Simulation summary

compound, symmetry, case, method, remark, result
Ti(NH2)Cl3* + H* -> Ti(NH2)Cl2* + HCl* on N/Ti-terminated TiN (100), -, -, rev-vdW-DF2, "this method missed its lab check; freeing the products takes more than this barrier; only an estimate, as no saddle converged; a reactant or product has no intact minimum", "ETS − EIS, with the reactants adsorbed separately as the initial state 2.11 eV"
Cu2O(100) with 5.6 bridging OH per nm² (a model of copper's native oxide), -, "reaction butanal → C4H7O* + H* (as an enolate), 1.43 nm² cell, gas at 10 Pa", transition-state theory on r2SCAN+rVV10, "this method missed its lab check on sticking probabilities; a by-product's leaving isn't counted; a lower path may exist; the product can fall back, so it assumes a further step that takes 1 s; with estimated vibrations", "log10(net TOF / s⁻¹) at 150 °C, without competing reactions -10.5; log10(net TOF / s⁻¹) at 250 °C, without competing reactions -11.1; log10(net TOF / s⁻¹) at 350 °C, without competing reactions -11.7; log10(net TOF / s⁻¹) at 450 °C, without competing reactions -12.1"
3C-SiC, F-43m, "interstitial Fe, charge +2, no free-carrier scattering, 1e20 defects/cm³", PBEsol (partly with r2SCAN force constants) + T-matrix and Boltzmann transport, the same calculation in r2SCAN missed its lab check on dopants that give free carriers; the defect's scattering is probably a little low; may not be converged in the phonon mesh, relative reduction in κph (300 K) 51 %; increase in thermal resistivity at 300 K 2.1 m K/kW
amorphous Si42C10O64 cell representing H-free SiOC with 9 at.% C, -, "one CO2 molecule, transition state with closest guest–host pair C···O at 2.43 Å, in one cell's bottleneck, bounded by a ring of 7 Si plus 7 O and centred 2.27 Å from the nearest atom of the glass without the guest", r2SCAN+rVV10, "the glass is a bond-switching model; for the intact gas, which may also react with the glass", total Bader charge of the molecule -0.03 e; largest bond distance within the molecule 1.168 Å; largest single-atom displacement of the glass network 0.29 Å; glass strain energy 0.31 eV
amorphous InGaZnO_x (In/Ga/Zn molar ratio 1/3/2), -, "In atom (bonded to 5 O at 2.06 to 2.23 Å), melt-quench model no. 3, without defects", r2SCAN with semicore states, "such values missed their lab check, which had only other elements; a learned potential made the glass; the sign means little, as η is near 1", ¹¹⁵In NMR quadrupolar coupling parameter C_Q -272 MHz
adsorbate-free (111) surface of CoSi2 with Si/Co/Si as its top three atomic layers, -, "Zr atom (in Cl3Zr; bonded to 3 Cl, and to 4 Si and 3 Co of the surface) of reacted ZrCl4 (split into Cl3Zr (on Co and Si) and Cl (on Co and Si)), at a coverage of 0.91/nm²", PBEsol ΔSCF on r2SCAN+rVV10 geometries, "its lab check passed, but had no case like this; its calibration, in a metal, may not carry over; other products may be lower; less sure for a transition metal in a compound", "Zr 3d5/2 core-level binding energy (CLBE, Fermi-level reference, aligned to one measured peak) 180.08 eV"
fluorosilicate glass (SiOF) with 7% F (modelled as Si36F8O68), -, "reaction Si-O + NH3 → Si-NH2 + H-O of one molecule with one Si-O bond, at one 1.62 Å bond picked as typical, with the attacked Si bonded to 4 O, and the leaving O to 2 Si at an angle of 142° to the bond", rev-vdW-DF2 on r2SCAN+rVV10 geometries, the same calculation in r2SCAN+rVV10 missed its lab check on reaction energies; the glass is a bond-switching model, E(product) − E(empty glass) − E(free molecule) 0.83 eV
gaseous AlCl2(dmp), -, dmp: 3-dimethylaminopropyl, PBE0-D3(BJ), -, magnitude of the dipole moment 6.04 D; HOMO eigenvalue -7.44 eV; calculated HOMO–LUMO gap 6.97 eV; zero-point energy (ZPE) 454.2 kJ/mol; standard molar entropy at 298 K 439 J/(mol K); harmonic IR peak position of the most intense band 638 cm^-1
SiH3N(CH3)2 adsorbed on Mo(321), -, -, detailed balance with unit sticking on optB88-vdW//rev-vdW-DF2, "the same calculation in rev-vdW-DF2 missed its lab check on binding energies; some starts fell apart, so it may be short-lived", log10 k_des (s⁻¹) at 200 °C -10.9; log10 k_des (s⁻¹) at 300 °C -5.7; log10 k_des (s⁻¹) at 400 °C -2.1
non-crystalline SiO2 with 4.1 surface OH groups per square nanometer, -, "reaction [C6H5O3P]H* + MoCl5 → [C6H5O3P]MoCl4* + HCl at a full inhibitor layer of phenylphosphonic acid (bound by PhPO3H2 + OH* → PC6H6O3* + H2O; 3.4 per nm²), A = 1.45 nm², P = 10 Pa", transition-state theory on optB88-vdW//r2SCAN+rVV10, "not checked against measurements; from a constrained structure, not a true saddle; one patch of a glass that a learned potential made; the products lie above the transition state; the slab has a lower form; with estimated vibrations", "activation energy of the reaction from the adsorbed state, from the local Arrhenius slope at 400 °C 0.49 eV; base-10 logarithm of the unimolecular rate constant from the adsorbed state in s⁻¹ at 400 °C 8.5; lg of the reactive collision probability at the surface at 400 °C -6.2"
amorphous In-Zn oxide (In:Zn = 1:2), -, "Zn atom (neighbours O at 1.94, 1.99, 2.06 and 2.24 Å; H at 1.66 Å; nearest metal Zn at 2.76 Å; 1.66 Å from the defect) at interstitial H (charge 0; as H on metal; nearest metals Zn at 1.7 Å, Zn at 1.8 Å, In at 2.8 Å, Zn at 2.9 Å and Zn at 3.3 Å)", HSE06 on r2SCAN geometries, a learned potential made the glass; the structure isn't a minimum in HSE06; this form is never the stable one in HSE06, l = 0 component of the spin population in the atom's PAW augmentation sphere -0.006 electrons; spin-up minus spin-down p occupancy of the atom's PAW sphere 0.007 electrons; local d spin magnetization in the PAW sphere 0.054 electrons
non-crystalline InGaZnO4 formed by cooling at 3 kelvin per picosecond, -, "In atom (bonded to 6 O; 3.87 Å from the defect) at an O vacancy (charge 0; the missing O was bonded to 1 In, 1 Ga and 2 Zn; nearest metals In at 1.5 Å, Ga at 1.8 Å, Zn at 2.2 Å, Zn at 2.7 Å and Ga at 3.5 Å)", HSE06 on r2SCAN geometries, "such values missed their lab check, which had only other elements; a learned potential made the glass; includes a lasting rearrangement of the glass", ¹¹⁵In NMR quadrupolar coupling parameter C_Q -144 MHz
reaction of the F⁻ anion with the silicon nitride model compound Si(NH2)F2-NH2 to break the Si–N bond under aqueous conditions, -, "3 additional explicit water molecules, 1 M etchant, associative pathway, not the lowest path found", PBE0-D3(BJ)/SMD//B3LYP-D4, this method missed its lab check; ωB97M-V's Si-N barriers are far below those from measured etch rates, "overall free-energy barrier ΔG‡ (25 °C, largest climb from the reactants or any earlier minimum) 52.5 kJ/mol"
O vacancy with 2 N in place of 2 O beside it near the interface of amorphous Al2O3 on amorphous InGaZnO4, -, "0.4 Å deep in a-Al2O3, measured from interface 2", TASK, one site in one model; shallow levels aren't counted; a nearby site is lower; a lower state of another sort isn't counted; the defect moves or rebonds away from this site; includes a wider rearrangement of the stack, "stable charge state q at EF = EV (amorphous InGaZnO4) 4 e; q(EF = E_CBM), a-InGaZnO4 0.00 e"
the gas-phase dissociative electron attachment e⁻ + Hf(OMe)3 → Hf(OMe)2⁻ + OCH3, -, -, ωB97M-V//ωB97X-D3(BJ), not checked against measurements, thermodynamic threshold energy at 0 K 4.61 eV
α-Al2O3, R-3c, "gold substituting for aluminum (AuAl), charge -2, atom: O with 3 Al at 1.78 to 1.87 Å, 2.7 Å from the defect", PBEsol ΔSCF on r2SCAN geometries, such values missed their lab check, O 1s binding energy shift with respect to the pristine bulk -1.72 eV